formula & space group & functional & result \\
\hline
Cs$_{2}$SrCdBr$_{6}$ & R-3m, No. 166 & r²SCAN+rVV10 & volume 37.2 Å^3/atom \\
SrIn$_{2}$P$_{2}$ & P6$_{3}$/mmc, No. 194 & HSE06 hybrid DFT & calculated E$_{gap}$ 1.02 eV \\
Ba$_{2}$PI & P-3m1, No. 164 & r²SCAN+rVV10 & enthalpy of formation -1.67 eV per atom \\
Sc$_{2}$Sn$_{7}$ & Immm, No. 71 & r2SCAN meta-GGA & volume 25.1 Å^3/atom \\
Sr$_{2}$As & I4/mmm, No. 139 & r²SCAN+rVV10 & solar absorptivity of a planar surface 72 %; LSPR quality factor −ε′/ε″ (λ = 633 nm) 0.00; reflectivity at 633 nm 25 %; daylight transmittance at a film thickness of 10 nm 62 %; reflectance difference between polarizations at 633 nm 1 points; intermediate-to-maximum principal plasma frequency ratio 1 \\
CsNaPO3F & P21/m & r2SCAN meta-GGA & ρ$_{calc}$ 3.49 g/cm³; E$_{compound}$ − E$_{competing}$ phases 22 meV atom⁻¹; energy of cohesion 4.65 eV per atom \\
titanium monosilicide & P-6m2, No. 187 & r2SCAN meta-GGA & net magnetic moment μ 0.00 μB per atom \\
LiMgSn$_{4}$ & I4/mcm, No. 140 & r2SCAN meta-GGA & net magnetic moment μ 0.00 μB per atom \\
RbBiCl2F2 & Cmcm & r²SCAN+rVV10 & calculated min. direct gap 4.75 eV \\
Al$_{2}$SnAs$_{2}$ & Pnma, No. 62 & HSE06+D3 & volume 24.2 Å^3/atom \\
HfSeS & R3m, No. 160 & r²SCAN+D4 & enthalpy of formation -1.68 eV per atom \\
CsLa(CN$_{2}$)$_{2}$ & C2, No. 5 & r2SCAN meta-GGA & ρ$_{calc}$ 3.73 g/cm³; energy of cohesion 5.67 eV per atom \\